formula & space group & case & functional & remark & result \\
\hline
corundum (Al$_{2}$O$_{3}$) & - & Zr incorporated on the Al sublattice next to N incorporated on the O sublattice (Zr$_{Al}$–N$_{O}$), charge +1, spin 1/2, about C1 symmetry, nucleus: O with 4 Al at 1.85 to 2.02 Å, 2.62 Å from the atom with the most spin & PBEsol on HSE06 geometries & - & ¹⁷O isotropic hyperfine coupling constant -10.9 MHz; electron–nuclear dipolar coupling constant T for ¹⁷O (A∥ = A$_{iso}$ + 2T) -9.60 MHz; nuclear quadrupole coupling constant of ¹⁷O 2.15 MHz; site spin magnetisation (Voronoi-cell integration) 0.058 electrons \\
elementary step HCOOH(ad) → HCOO(ad) + H(ad) on acac-modified Ir(111) (ligand density 3.1 nm⁻²) & - & 1.61 nm² cell, acac: acetylacetonate & harmonic transition-state theory on RPBE//rev-vdW-DF2 & the layer has a lower arrangement that the search missed; counts from the reactant's rearranged layer; the top may be too high, as its layer is in a higher form than the reactant's; the search may have missed a lower arrangement of the layer; any barrier to entering the layer is left out & base-10 logarithm of the reaction probability per incident gas molecule at 300 °C, if not blocked by the layer -18.5 \\
Mo & Im-3m & ordered substitutional alloy with Si occupying 1/16 of the Mo sites, neutral Mo$_{15}$Si supercell, space group Pm-3m, uniaxial tension along [100], transverse stresses relaxed & r2SCAN & - & E$_{strain}$ at tensile strain ε = 1% 1.7 meV per atom; E$_{strain}$ at tensile strain ε = 2.5% 10.1 meV per atom; E$_{strain}$ at tensile strain ε = 5% 38.0 meV per atom; E$_{strain}$ at tensile strain ε = 7.5% 80.1 meV per atom; E$_{strain}$ at tensile strain ε = 10% 132.3 meV per atom; E$_{strain}$ at tensile strain ε = 12.5% 190.2 meV per atom \\
elementary step HI* → H* + I* on the Al-terminated Al$_{3}$Ta(110) surface bearing 6.5 pre-adsorbed I per nm² & - & cell cross-section 1.4 nm^2 & harmonic transition-state theory on RPBE//rev-vdW-DF2 & the layer has a lower arrangement that the search missed & log10 of the forward rate constant in s⁻¹ at 200 °C -0.4; log10 of the forward rate constant in s⁻¹ at 300 °C 1.8; log10 of the forward rate constant in s⁻¹ at 400 °C 3.4; base-10 logarithm of the reaction probability per incident gas molecule at 300 °C, if not blocked by the layer -13.5 \\
beta-Ga2O3 & C2/m & Re on Ga's site, on the Ga site with 6 O neighbours at a mean 2.00 Å, net spin 1 μB at charge +3 and 2 μB at charge +2 & HSE06 & the carrier changes its orbital on the way; such barriers missed their lab check, and real ones can be far lower & electron capture barrier from Marcus theory (initial charge state +3) 1.10 eV \\
a-InGaZnO$_{4}$ & - & Zn atom (neighbours O at 1.93, 1.94 and 1.94 Å; H at 1.66 Å; nearest metal Zn at 2.80 Å; 1.66 Å from the defect) at an O vacancy with one H 2.4 Å away (charge -1; as H on metal; the missing O was bonded to 3 In and 1 Ga; the metals nearest to the vacant site are Ga at 1.4 Å, In at 1.9 Å, In at 2.1 Å, In at 2.5 Å and Ga at 3.4 Å) & LAK ΔSCF on r2SCAN geometries & not checked against measurements; a learned potential made the glass; it may ionize in a larger cell; metals trap two of the electrons, and in HSE06 such forms are almost never as stable as charge +1; without the cell's charged background, about 0.2 eV higher per unit of positive charge & Zn 2p binding energy relative to the average for zinc in the defect-free film -0.18 eV \\
rutile TiO2 & P42/mnm & Mg on Ti's site next to Mg on Ti's site, charge -1, spin 1/2, about C1 symmetry, nucleus: O with 3 Ti at 1.91 to 2.05 Å, 2.94 Å from the atom with the most spin & PBEsol on HSE06 geometries & this charge is never the stable one & ¹⁷O isotropic hyperfine coupling constant -3.55 MHz; electron–nuclear dipolar coupling constant T for ¹⁷O (A∥ = A$_{iso}$ + 2T) -7.36 MHz; nuclear quadrupole coupling constant of ¹⁷O 1.44 MHz; site spin magnetisation (Voronoi-cell integration) 0.045 electrons \\
O-covered diamond(100) at 7.9 O atoms/nm², starting from the clean (2×1) symmetric-dimer surface & - & removal of one surface atom as CO(g), 1.01 nm^2 surface supercell & RPBE//r2SCAN+rVV10 & not checked against measurements; a rebuilt layer, which a real surface needn't reach; an upper bound; r2SCAN+rVV10's magnetism here may be an artefact & energy cost of removal at the easiest site found, with any ligands abstracted from the surface 1.85 eV \\